First-principles data

Calculations on the reaction HF(g) → F(surface) + 1/2 H2(g) on Cu(111) + 18.2 F/nm² (adsorbed on the bare surface) (0.66 nm² supercell) with r2SCAN+rVV10 (remark: this method missed its lab check; a rebuilt layer, which a real surface needn't reach) yield an integral reaction energy at this coverage, averaged from zero coverage of -0.07 eV.
Calculations on the reaction HCl(g) → Cl(surface) + 1/2 H2(g) on initially bare W(110), after adsorbing 3.5 Cl per nm² (0.85 nm² cell) with rev-vdW-DF2//r2SCAN+rVV10 (remark: r2SCAN+rVV10 missed its lab check) yield an integral reaction energy at this coverage, averaged from zero coverage of -1.97 eV.
With rev-vdW-DF2//r2SCAN+rVV10, we obtain for the reaction 1/2 H2(g) → H(surface) on initially bare CoSi2(111), ending in a Si-Co-Si trilayer, after adsorbing 16.4 H per nm² (1.10 nm² supercell) (remark: not checked against measurements) an integral reaction energy at this coverage, averaged from zero coverage of -0.22 eV and a mean ΔE_rxn from 12.8 nm⁻² up to this coverage of 0.09 eV.
Calculations on the reaction N(g) → N(surface) on Ir(111) + 15.7 N/nm² (adsorbed on the bare surface) (0.76 nm² supercell) with RPBE//r2SCAN+rVV10 (remark: r2SCAN+rVV10 missed its lab check; a rebuilt layer, which a real surface needn't reach) yield an integral reaction energy at this coverage, averaged from zero coverage of -3.91 eV.
Calculations on the reaction H(g) → H(surface) on 1L MoS2, adsorbed hydrogen at an areal density of 5.7 atoms/nm² (1.40 nm² supercell) with r2SCAN+rVV10 (remark: not checked against measurements; this coverage is unstable against its neighbours, or a lower structure was missed) yield an integral reaction energy at this coverage, averaged from zero coverage of -1.01 eV.
Calculations on the reaction H(g) → H(surface) on Ni(110) + 23.6 H/nm² (adsorbed on the bare surface) (0.68 nm² supercell) with rev-vdW-DF2//r2SCAN+rVV10 (remark: r2SCAN+rVV10 missed its lab check; its electronic state is in doubt) yield an integral reaction energy at this coverage, averaged from zero coverage of -2.79 eV.
Calculations on the reaction H(surface) + 1/2 Br2(g) → Br(surface) + 1/2 H2(g) on Si(110), with one H on each top Si atom, after replacing 0.8 H per nm² by Br (1.25 nm² cell) with HSE06//r2SCAN+rVV10 (remark: r2SCAN+rVV10 missed its lab check on metals) yield an integral reaction energy at this coverage, averaged from zero coverage of -1.20 eV.
Calculations on the reaction O(surface) + 2 HCl(g) → 2 Cl(surface) + H2O(g) on initially clean monoclinic HfO2(-111) with 6.9 O per nm² each replaced by 2 Cl (1.31 nm² supercell) with HSE06//r2SCAN+rVV10 (remark: not checked against measurements; a rebuilt layer, which a real surface needn't reach) yield an integral reaction energy at this coverage, averaged from zero coverage of -0.60 eV and a mean ΔE_rxn from 5.3 nm⁻² up to this coverage of 0.33 eV.
With rev-vdW-DF2//r2SCAN+rVV10, we obtain for the reaction OH(surface) + HF(g) → F(surface) + H2O(g) on hydroxylated wurtzite ZnO(0001) bearing 5.6 μ-OH per nm², after F replaced 5.5 OH per nm² (1.08 nm² supercell) (remark: not checked against measurements; the polar slab has an unscreened field) an integral reaction energy at this coverage, averaged from zero coverage of -0.32 eV and a mean ΔE_rxn from 3.7 nm⁻² up to this coverage of -0.21 eV.
With HSE06//r2SCAN+rVV10, we obtain for the reaction O(surface) + 2 HCl(g) → 2 Cl(surface) + H2O(g) on initially bare rutile TiO2(110), after replacing 7.8 O per nm² by 2 Cl each (1.15 nm² cell) (remark: not checked against measurements; a rebuilt layer, which a real surface needn't reach; sensitive to the slab's thickness) an integral reaction energy at this coverage, averaged from zero coverage of 0.02 eV and a mean ΔE_rxn from 5.2 nm⁻² up to this coverage of 0.78 eV.
Calculations on the reaction F(g) → F(surface) on Mo(110) precovered with 0.5 ML O in threefold hollow sites (2×1), with 7.2 F/nm² then adsorbed (1.12 nm² supercell) with r2SCAN+rVV10 (remark: this method missed its lab check; a rebuilt layer, which a real surface needn't reach) yield an integral reaction energy at this coverage, averaged from zero coverage of -4.90 eV.
Calculations on the reaction HCl(g) → HCl(surface, split or whole) on initially bare Si0.5Ge0.5(100), with buckled dimers (p(2×2)), after adsorbing 3.3 HCl per nm² (1.23 nm² supercell) with HSE06//r2SCAN+rVV10 (remark: r2SCAN+rVV10 missed its lab check on metals; one random arrangement of the alloy) yield an integral reaction energy at this coverage, averaged from zero coverage of -2.36 eV and a mean ΔE_rxn from 1.6 nm⁻² up to this coverage of -2.45 eV.
With HSE06//r2SCAN+rVV10, we obtain for the reaction N(surface) + 3/2 Cl2(g) → 3 Cl(surface) + 1/2 N2(g) on initially clean β-Si3N4(10-10) with 1.5 N/nm² replaced by Cl (3 Cl per N) (1.32 nm² supercell) (remark: not checked against measurements; a rebuilt layer, which a real surface needn't reach) an integral reaction energy at this coverage, averaged from zero coverage of -7.24 eV.
With HSE06//r2SCAN+rVV10, we obtain for the reaction HF(g) → HF(surface, split or whole) on AlN(10-10), with one F on each top Al and one H on each top N, after adsorbing 4.3 HF per nm² (0.93 nm² supercell) (remark: not checked against measurements; a rebuilt layer, which a real surface needn't reach) an integral reaction energy at this coverage, averaged from zero coverage of -0.94 eV and a mean ΔE_rxn from 2.2 nm⁻² up to this coverage of -1.03 eV.
With rev-vdW-DF2//r2SCAN+rVV10, we obtain for the reaction O(surface) + F2(g) → 2 F(surface) + 1/2 O2(g) on rearranged form of amorphous SiO2 with F, after replacing 1.4 O per nm² by 2 F each (1.45 nm² cell) (remark: not checked against measurements; one patch of a glass that a learned potential made) an integral reaction energy at this coverage, averaged from zero coverage of -4.13 eV.
With r2SCAN+rVV10, we obtain for the reaction Cl(g) → Cl(surface) on Cl-covered Ge(100) at 4.7 Cl atoms/nm², starting from the clean p(2×2) buckled-dimer surface (1.28 nm² supercell) (remark: this method missed its lab check on metals) an integral reaction energy at this coverage, averaged from zero coverage of -3.56 eV.
With RPBE//r2SCAN+rVV10, we obtain for the reaction F(g) → F(surface) on bare InP(110) following fluorine adsorption, 20.4 × 10¹⁴ cm⁻² F added (1.47 nm² supercell) (remark: r2SCAN+rVV10 missed its lab check on metals; a rebuilt layer, which a real surface needn't reach) an integral reaction energy at this coverage, averaged from zero coverage of -3.99 eV.
With rev-vdW-DF2//r2SCAN+rVV10, we obtain for the reaction HBr(g) → HBr(surface, split or whole) on HBr-modified α-Al2O3(0001) (2.9 molecules/nm² adsorbed on the bare surface) (1.37 nm² supercell) (remark: not checked against measurements) an integral reaction energy at this coverage, averaged from zero coverage of -2.01 eV and a mean ΔE_rxn from 0.7 nm⁻² up to this coverage of -2.00 eV.
Calculations on the reaction O(surface) + 2 HF(g) → 2 F(surface) + H2O(g) on fluorinated (111) surface of MgO bearing 13.1 bridging F per nm², following replacement of 4.4 O per nm² by 2 F apiece (0.92 nm² supercell) with rev-vdW-DF2//r2SCAN+rVV10 (remark: not checked against measurements; a rebuilt layer, which a real surface needn't reach) yield an integral reaction energy at this coverage, averaged from zero coverage of -1.55 eV and a mean ΔE_rxn from 3.3 nm⁻² up to this coverage of -2.17 eV.
With RPBE//r2SCAN+rVV10, we obtain for the reaction HF(g) → F(surface) + 1/2 H2(g) on TiN(111), with a full layer of O in the places of the next N, after adsorbing 3.2 F per nm² (0.93 nm² supercell) (remark: not checked against measurements; a rebuilt layer, which a real surface needn't reach) an integral reaction energy at this coverage, averaged from zero coverage of -1.39 eV.
With r2SCAN+rVV10, we obtain for the reaction HCl(g) → HCl(surface, split or whole) on initially bare bixbyite Y2O3(111), after adsorbing 6.2 HCl per nm² (1.94 nm² cell) (remark: not checked against measurements; a rebuilt layer, which a real surface needn't reach) an integral reaction energy at this coverage, averaged from zero coverage of -2.19 eV and a mean ΔE_rxn from 4.6 nm⁻² up to this coverage of -0.93 eV.
Calculations on the reaction HCl(g) → HCl(surface, split or whole) on hydroxyl-terminated bixbyite In2O3(111) (3.4 bridging OH nm⁻²) with an additional 4.5 HCl nm⁻² adsorbed (1.78 nm² supercell) with RPBE//r2SCAN+rVV10 (remark: not checked against measurements; a rebuilt layer, which a real surface needn't reach) yield an integral reaction energy at this coverage, averaged from zero coverage of -0.83 eV and a mean ΔE_rxn from 3.4 nm⁻² up to this coverage of -0.48 eV.
With RPBE//r2SCAN+rVV10, we obtain for the reaction Cl(g) → Cl(surface) on Al(110) + 1.1 Cl/nm² (adsorbed on the bare surface) (0.90 nm² supercell) (remark: r2SCAN+rVV10 missed its lab check) an integral reaction energy at this coverage, averaged from zero coverage of -3.47 eV.
With r2SCAN+rVV10, we obtain for the reaction OH(surface) + 1/2 F2(g) → F(surface) + 1/2 O2(g) + 1/2 H2(g) on rearranged OH-terminated amorphous InGaZnO4 with 0.9 OH/nm² replaced by F (1.16 nm² supercell) (remark: not checked against measurements; one patch of a glass that a learned potential made) an integral reaction energy at this coverage, averaged from zero coverage of -0.71 eV.